Task: estimate the PBEsol result for Ga₂Sb (space group P6₃/mmc) (under uniaxial strain of +2.4% in the [0001] direction) (remark: without LO-TO splitting).
Answer: highest optical phonon frequency at Γ 148 cm⁻¹

Q: What does r2SCAN give for TlTeS (space group Cmcm) (at 4.5 gigapascals) (remark: without LO-TO splitting)?
A: The highest optical phonon frequency at Γ is 228 cm⁻¹.

Q: What does r2SCAN+rVV10 give for Sn₂TaS₃Te₃ (space group P3m1) (remark: without LO-TO splitting)?
A: The highest optical phonon frequency at Γ is 331 cm⁻¹.

Q: What does PBEsol give for MgO₂ (space group Immm) (remark: without LO-TO splitting)?
A: The highest optical phonon frequency at Γ is 945 cm⁻¹.

Task: estimate the HSE06 result for YPdP (space group P6₃/mmc) (+3% isotropic strain within the (0001) plane) (remark: without LO-TO splitting).
Answer: highest optical phonon frequency at Γ 258 cm⁻¹

Q: What does PET-OMat-S (machine-learned potential) give for Nb₄W (space group R3̄m) (remark: without LO-TO splitting)?
A: The highest optical phonon frequency at Γ is 209 cm⁻¹.

Task: estimate the PBEsol result for CsLiTeCl₆ (space group P312) (at 4 gigapascals) (remark: without LO-TO splitting).
Answer: highest optical phonon frequency at Γ 353 cm⁻¹

Q: What does r2SCAN give for BaZnSi (space group P6₃/mmc) (remark: without LO-TO splitting)?
A: The highest optical phonon frequency at Γ is 254 cm⁻¹.

Q: What does PET-OMAD-S (machine-learned potential) give for Ta₂WMoN₄ (space group P3m1) (remark: without LO-TO splitting)?
A: The highest optical phonon frequency at Γ is 604 cm⁻¹.

Task: estimate the PBEsol result for Ca₃Mg₃Ga₂ (space group P6̄2m) (remark: without LO-TO splitting).
Answer: highest optical phonon frequency at Γ 213 cm⁻¹

Q: What does PBEsol give for CdIn2SiN4 (space group I-42m) (at 15 GPa) (remark: without LO-TO splitting)?
A: The highest optical phonon frequency at Γ is 856 cm⁻¹.

Task: estimate the PET-MAD-S 1.6 (machine-learned potential) result for HfNbCu (space group P4/nmm) (fixed HfMoCu cell) (remark: without LO-TO splitting).
Answer: highest optical phonon frequency at Γ 222 cm⁻¹